| formula | space group | theory | remark | formation energy from the elements [eV atom⁻¹] | measured |
|---|---|---|---|---|---|
| hexagonal zinc aluminum boride (ZnAl2B6) | P6/mmm, hexagonal | PET-OMat-S (machine-learned potential) | - | 0.1 | - |
| TiVMoTe6 | Cm | vdW-DF-C09 | - | -0.4 | - |
| orthorhombic intermetallic SrCaPd2Zn | Imm2, orthorhombic | HSE06 hybrid DFT | - | -0.7 | - |
| orthorhombic In2SeBr2Cl2 | Fmmm, orthorhombic | DFT (PBEsol) | - | -0.5 | - |
| triclinic Ag2Hg2P2Se7S | P1, triclinic | DFT (PBEsol) | - | -0.1 | - |
| rhombohedral lead tin niobium oxide (Pb2SnNbO6) | R3m, rhombohedral | SOGGA | - | -1.7 | - |
| orthorhombic intermetallic NbTaCo | Imma, orthorhombic | WC | doubtful: it includes the strain energy of another functional's geometry | 0.0 | - |
| rhombohedral nickel zinc tin oxide (NiZnSn2O6) | R3, rhombohedral | HSE06 hybrid DFT | - | -1.6 | - |
| tetragonal intermetallic HfTiWSn | P4mm, tetragonal | HSE06 hybrid DFT | - | -0.2 | - |
| orthorhombic niobium monohydride | Cccm, orthorhombic | DFT-LDA | - | -0.4 | - |
| rhombohedral Cd2SeTe | R-3m, rhombohedral | DFT (PBEsol) | - | -0.4 | - |
| tetragonal molybdenum tungsten boride (Mo2WB2) | P4/mbm, tetragonal | BEEF-vdW | - | -0.4 | - |
| rhombohedral barium lanthanum hafnium oxide (BaLa2HfO6) | R3, rhombohedral | MACE-MPA-0 (machine-learned potential) | - | -3.5 | - |
| monoclinic rubidium cesium fluoride (RbCs4F5) | C2/m, monoclinic | HSE06 hybrid DFT | - | -2.7 | - |
| tetragonal intermetallic TaTiCo6 | P4/mmm, tetragonal | DFT (PBEsol) | - | -0.3 | - |
| cubic intermetallic Ba4Pt | Pm-3m, cubic | SevenNet-0 (machine-learned potential) | - | -0.4 | - |
| monoclinic lanthanum diarsenide | P2_1/m, monoclinic | MACE-MPA-0 (machine-learned potential) | - | -1.0 | - |
| trigonal Hf2SnS2Se4 | P3m1, trigonal | HSE06+D3(BJ) | doubtful: it includes the strain energy of another functional's geometry | -1.2 | - |
| trigonal B3PSb2 | P3m1, trigonal | LAK | doubtful: it includes the strain energy of another functional's geometry | 0.2 | - |
| hexagonal rubidium cadmium phosphide (RbCdP) | P6_3/mmc, hexagonal | GAM | - | -0.1 | - |
| monoclinic Bi2OS2 | C2/m, monoclinic | SevenNet-0+D3(BJ) (machine-learned potential) | - | -0.7 | - |
| orthorhombic tin tantalum germanide (SnTaGe2) | Pmc2_1, orthorhombic | HSE06 hybrid DFT | - | 0.3 | - |
| monoclinic TbFCl2 | C2/c, monoclinic | SevenNet-0 (machine-learned potential) | - | -2.9 | - |
| Mg3La | Fm-3m | MACE-MPA-0 (machine-learned potential) | - | -0.1 | formation enthalpy = -12.9 kcal/mol (298 K) |
| tetragonal Cd2ZnSeTe2 | I-4m2, tetragonal | PBEsol+D3 | - | -0.4 | - |
| rhombohedral GeSb2S2Te2 | R3m, rhombohedral | DFT-LDA | - | -0.2 | - |
| monoclinic intermetallic TaW2Ru | Pm, monoclinic | PET-OMAD-S (machine-learned potential) | - | 0.0 | - |
| orthorhombic zinc aluminate | Cmcm, orthorhombic | DFT (PBEsol) | - | -2.5 | ZnAl2O4 (cubic, Fd-3m): formation enthalpy = -2067 kJ/mol |
| cubic magnesium hexafluorostannate | Fm-3m, cubic | DFT (PBEsol) | - | -2.9 | - |
| trigonal strontium lanthanum copper phosphide (SrLaCu2P2) | P-3m1, trigonal | DFT (PBEsol) | - | -1.0 | - |
| trigonal niobium ruthenium nitride (Nb3RuN4) | P-3m1, trigonal | DFT (PBEsol) | - | -0.8 | - |
| tetragonal CdGeSe2 | P4/mmm, tetragonal | MS2 | - | -0.3 | - |